According to scalar-relativistic r2SCAN, a pair of neutral W atoms in vacuum (most stable electronic state found) has an energy of the next electron configuration found above the lowest (1 Å apart) of 0.28 eV, an energy of the next electron configuration found above the lowest (1.1 Å apart) of 0.31 eV, an energy of the next electron configuration found above the lowest (1.2 Å apart) of 0.33 eV, an energy of the next electron configuration found above the lowest (1.3 Å apart) of 0.37 eV, an energy of the next electron configuration found above the lowest (1.4 Å apart) of 0.46 eV and an energy of the next electron configuration found above the lowest (1.5 Å apart) of 0.62 eV. According to scalar-relativistic r2SCAN, an isolated neutral Zr–Pd atom pair (most stable electronic state found) has an energy of the next electron configuration found above the lowest (1.6 Å apart) of 0.59 eV, an energy of the next electron configuration found above the lowest (1.8 Å apart) of 0.54 eV, an energy of the next electron configuration found above the lowest (2 Å apart) of 0.50 eV and an energy of the next electron configuration found above the lowest (2.2 Å apart) of 0.32 eV. According to scalar-relativistic r2SCAN, an isolated neutral Co–Se atom pair (most stable electronic state found) has an energy of the next electron configuration found above the lowest (1.6 Å apart) of 0.65 eV, an energy of the next electron configuration found above the lowest (1.8 Å apart) of 0.70 eV and an energy of the next electron configuration found above the lowest (2 Å apart) of 0.57 eV. At the scalar-relativistic r2SCAN level, an isolated pair of neutral Mg and Sc atoms (lowest electronic state found) shows an energy of the next electron configuration found above the lowest (0.5 Å apart) of 0.09 eV, an energy of the next electron configuration found above the lowest (0.7 Å apart) of 0.87 eV, an energy of the next electron configuration found above the lowest (0.8 Å apart) of 0.61 eV, an energy of the next electron configuration found above the lowest (0.9 Å apart) of 0.04 eV, an energy of the next electron configuration found above the lowest (1 Å apart) of 0.51 eV and an energy of the next electron configuration found above the lowest (1.1 Å apart) of 0.35 eV. According to scalar-relativistic r2SCAN, an isolated neutral In–Re atom pair (most stable electronic state found) has an energy of the next electron configuration found above the lowest (0.4 Å apart) of 0.02 eV, an energy of the next electron configuration found above the lowest (0.45 Å apart) of 0.45 eV, an energy of the next electron configuration found above the lowest (0.6 Å apart) of 0.36 eV, an energy of the next electron configuration found above the lowest (0.7 Å apart) of 0.52 eV, an energy of the next electron configuration found above the lowest (0.8 Å apart) of 0.30 eV and an energy of the next electron configuration found above the lowest (0.9 Å apart) of 0.02 eV. According to scalar-relativistic r2SCAN, an isolated neutral F–Mn atom pair (most stable electronic state found) has an energy of the next electron configuration found above the lowest (0.7 Å apart) of 0.08 eV, an energy of the next electron configuration found above the lowest (0.8 Å apart) of 0.17 eV, an energy of the next electron configuration found above the lowest (0.9 Å apart) of 0.42 eV, an energy of the next electron configuration found above the lowest (1 Å apart) of 0.02 eV, an energy of the next electron configuration found above the lowest (1.1 Å apart) of 0.23 eV and an energy of the next electron configuration found above the lowest (1.2 Å apart) of 0.26 eV. At the scalar-relativistic r2SCAN level, an isolated neutral O–Sr atom pair (most stable electronic state found) shows an energy of the next electron configuration found above the lowest (0.2 Å apart) of 0.14 eV, an energy of the next electron configuration found above the lowest (0.25 Å apart) of 0.78 eV, an energy of the next electron configuration found above the lowest (0.35 Å apart) of 0.40 eV, an energy of the next electron configuration found above the lowest (0.4 Å apart) of 0.04 eV, an energy of the next electron configuration found above the lowest (0.45 Å apart) of 0.02 eV and an energy of the next electron configuration found above the lowest (0.5 Å apart) of 0.04 eV. At the scalar-relativistic r2SCAN level, an isolated pair of neutral Sc and Hf atoms (lowest electronic state found) shows an energy of the next electron configuration found above the lowest (0.3 Å apart) of 0.94 eV, an energy of the next electron configuration found above the lowest (0.35 Å apart) of 0.53 eV, an energy of the next electron configuration found above the lowest (0.4 Å apart) of 0.95 eV, an energy of the next electron configuration found above the lowest (0.6 Å apart) of 0.98 eV, an energy of the next electron configuration found above the lowest (0.7 Å apart) of 0.78 eV and an energy of the next electron configuration found above the lowest (0.8 Å apart) of 0.27 eV. According to scalar-relativistic r2SCAN, an isolated neutral H–Rh atom pair (most stable electronic state found) has an energy of the next electron configuration found above the lowest (0.05 Å apart) of 0.69 eV, an energy of the next electron configuration found above the lowest (0.07 Å apart) of 0.57 eV, an energy of the next electron configuration found above the lowest (0.1 Å apart) of 0.42 eV, an energy of the next electron configuration found above the lowest (0.125 Å apart) of 0.36 eV, an energy of the next electron configuration found above the lowest (0.15 Å apart) of 0.34 eV and an energy of the next electron configuration found above the lowest (0.2 Å apart) of 0.31 eV. At the scalar-relativistic r2SCAN level, an isolated neutral C–Ag atom pair (most stable electronic state found) shows an energy of the next electron configuration found above the lowest (1.6 Å apart) of 0.25 eV and an energy of the next electron configuration found above the lowest (1.8 Å apart) of 0.26 eV. According to scalar-relativistic r2SCAN, an isolated pair of neutral Ir atoms (lowest electronic state found) has an energy of the next electron configuration found above the lowest (0.5 Å apart) of 0.27 eV, an energy of the next electron configuration found above the lowest (0.6 Å apart) of 0.31 eV, an energy of the next electron configuration found above the lowest (0.7 Å apart) of 0.03 eV, an energy of the next electron configuration found above the lowest (0.8 Å apart) of 0.18 eV, an energy of the next electron configuration found above the lowest (0.9 Å apart) of 0.01 eV and an energy of the next electron configuration found above the lowest (1 Å apart) of 0.06 eV. According to scalar-relativistic r2SCAN, an isolated neutral Tc–Ag atom pair (most stable electronic state found) has an energy of the next electron configuration found above the lowest (0.9 Å apart) of 0.78 eV, an energy of the next electron configuration found above the lowest (1 Å apart) of 0.55 eV, an energy of the next electron configuration found above the lowest (1.1 Å apart) of 0.28 eV, an energy of the next electron configuration found above the lowest (1.2 Å apart) of 0.11 eV, an energy of the next electron configuration found above the lowest (1.3 Å apart) of 0.14 eV and an energy of the next electron configuration found above the lowest (1.4 Å apart) of 0.32 eV. At the scalar-relativistic r2SCAN level, an isolated pair of neutral Na and Rh atoms (lowest electronic state found) shows an energy of the next electron configuration found above the lowest (0.2 Å apart) of 0.01 eV, an energy of the next electron configuration found above the lowest (0.25 Å apart) of 0.08 eV, an energy of the next electron configuration found above the lowest (0.3 Å apart) of 0.10 eV, an energy of the next electron configuration found above the lowest (0.35 Å apart) of 0.33 eV, an energy of the next electron configuration found above the lowest (0.4 Å apart) of 0.76 eV and an energy of the next electron configuration found above the lowest (0.6 Å apart) of 0.03 eV. According to scalar-relativistic r2SCAN, an isolated neutral Co–Zn atom pair (most stable electronic state found) has an energy of the next electron configuration found above the lowest (0.25 Å apart) of 0.44 eV, an energy of the next electron configuration found above the lowest (0.3 Å apart) of 0.53 eV, an energy of the next electron configuration found above the lowest (0.8 Å apart) of 0.46 eV, an energy of the next electron configuration found above the lowest (0.9 Å apart) of 0.42 eV, an energy of the next electron configuration found above the lowest (1 Å apart) of 0.31 eV and an energy of the next electron configuration found above the lowest (1.1 Å apart) of 0.57 eV. According to scalar-relativistic r2SCAN, an isolated neutral Sc–Re atom pair (most stable electronic state found) has an energy of the next electron configuration found above the lowest (0.3 Å apart) of 0.44 eV, an energy of the next electron configuration found above the lowest (1.4 Å apart) of 0.84 eV, an energy of the next electron configuration found above the lowest (1.5 Å apart) of 0.14 eV, an energy of the next electron configuration found above the lowest (1.6 Å apart) of 0.49 eV, an energy of the next electron configuration found above the lowest (1.8 Å apart) of 0.21 eV and an energy of the next electron configuration found above the lowest (2 Å apart) of 0.57 eV. At the scalar-relativistic r2SCAN level, an isolated neutral Rh–Bi atom pair (most stable electronic state found) shows an energy of the next electron configuration found above the lowest (2 Å apart) of 0.41 eV, an energy of the next electron configuration found above the lowest (2.2 Å apart) of 0.12 eV and an energy of the next electron configuration found above the lowest (2.4 Å apart) of 0.07 eV. According to scalar-relativistic r2SCAN, an isolated neutral Ni–Pt atom pair (most stable electronic state found) has an energy of the next electron configuration found above the lowest (0.6 Å apart) of 0.56 eV, an energy of the next electron configuration found above the lowest (0.7 Å apart) of 0.24 eV, an energy of the next electron configuration found above the lowest (0.8 Å apart) of 0.13 eV, an energy of the next electron configuration found above the lowest (0.9 Å apart) of 0.06 eV, an energy of the next electron configuration found above the lowest (1 Å apart) of 0.02 eV and an energy of the next electron configuration found above the lowest (1.1 Å apart) of 0.02 eV. According to scalar-relativistic r2SCAN, an isolated pair of neutral Fe and Br atoms (lowest electronic state found) has an energy of the next electron configuration found above the lowest (0.3 Å apart) of 0.44 eV, an energy of the next electron configuration found above the lowest (0.35 Å apart) of 0.49 eV, an energy of the next electron configuration found above the lowest (0.4 Å apart) of 0.05 eV, an energy of the next electron configuration found above the lowest (0.45 Å apart) of 0.06 eV, an energy of the next electron configuration found above the lowest (0.5 Å apart) of 0.89 eV and an energy of the next electron configuration found above the lowest (0.9 Å apart) of 0.35 eV. According to scalar-relativistic r2SCAN, an isolated neutral O–Cr atom pair (most stable electronic state found) has an energy of the next electron configuration found above the lowest (0.4 Å apart) of 0.51 eV, an energy of the next electron configuration found above the lowest (0.45 Å apart) of 0.30 eV, an energy of the next electron configuration found above the lowest (0.5 Å apart) of 0.96 eV, an energy of the next electron configuration found above the lowest (0.6 Å apart) of 0.50 eV, an energy of the next electron configuration found above the lowest (0.7 Å apart) of 0.80 eV and an energy of the next electron configuration found above the lowest (0.8 Å apart) of 0.96 eV. At the scalar-relativistic r2SCAN level, an isolated neutral Y–Hg atom pair (most stable electronic state found) shows an energy of the next electron configuration found above the lowest (1 Å apart) of 0.19 eV, an energy of the next electron configuration found above the lowest (1.1 Å apart) of 0.06 eV, an energy of the next electron configuration found above the lowest (1.2 Å apart) of 0.07 eV, an energy of the next electron configuration found above the lowest (1.3 Å apart) of 0.10 eV, an energy of the next electron configuration found above the lowest (1.4 Å apart) of 0.19 eV and an energy of the next electron configuration found above the lowest (1.5 Å apart) of 0.31 eV. According to scalar-relativistic r2SCAN, an isolated pair of neutral Ar and Se atoms (lowest electronic state found) has an energy of the next electron configuration found above the lowest (0.8 Å apart) of 0.24 eV, an energy of the next electron configuration found above the lowest (2.2 Å apart) of 0.48 eV, an energy of the next electron configuration found above the lowest (2.4 Å apart) of 0.34 eV, an energy of the next electron configuration found above the lowest (2.6 Å apart) of 0.78 eV, an energy of the next electron configuration found above the lowest (2.8 Å apart) of 0.46 eV and an energy of the next electron configuration found above the lowest (3 Å apart) of 0.27 eV. At the scalar-relativistic r2SCAN level, an isolated neutral He–W atom pair (most stable electronic state found) shows an energy of the next electron configuration found above the lowest (2.4 Å apart) of 0.79 eV, an energy of the next electron configuration found above the lowest (2.6 Å apart) of 0.76 eV, an energy of the next electron configuration found above the lowest (2.8 Å apart) of 0.72 eV and an energy of the next electron configuration found above the lowest (3 Å apart) of 0.69 eV. According to scalar-relativistic r2SCAN, an isolated neutral K–Ti atom pair (most stable electronic state found) has an energy of the next electron configuration found above the lowest (0.25 Å apart) of 0.55 eV, an energy of the next electron configuration found above the lowest (0.3 Å apart) of 0.17 eV, an energy of the next electron configuration found above the lowest (0.4 Å apart) of 0.95 eV, an energy of the next electron configuration found above the lowest (0.8 Å apart) of 0.51 eV, an energy of the next electron configuration found above the lowest (0.9 Å apart) of 0.38 eV and an energy of the next electron configuration found above the lowest (1.1 Å apart) of 0.21 eV. According to scalar-relativistic r2SCAN, an isolated neutral Ti–Br atom pair (most stable electronic state found) has an energy of the next electron configuration found above the lowest (0.3 Å apart) of 0.53 eV, an energy of the next electron configuration found above the lowest (0.35 Å apart) of 0.46 eV, an energy of the next electron configuration found above the lowest (0.8 Å apart) of 0.27 eV, an energy of the next electron configuration found above the lowest (0.9 Å apart) of 0.21 eV, an energy of the next electron configuration found above the lowest (1 Å apart) of 0.25 eV and an energy of the next electron configuration found above the lowest (1.1 Å apart) of 0.09 eV.